compound	system	method	remark	solution energy (taking up hexagonal Nd2O3 and giving off monoclinic HfO2) [eV per Nd]	change on doping in the vacuum-level step (face near the dopants minus far face) [eV]
a free-standing (100) film of 6 cation layers cut from polar orthorhombic (Pca21) HfO2	polar axis c, 1×2 cell, bare, doped with 2 Nd for Hf and 1 O vacancy per 51 Å² cell, dopants in the second cation layer	PBEsol on r2SCAN+rVV10 geometries	not checked against measurements; the doped film is only metastable	0.555	-0.90